DFT results

Compound, Symmetry, System, Functional, Theoretical band gap [eV]
Mo₃Ta, Immm, +4.5% shear deformation between [010] and [001], MVS, 0.00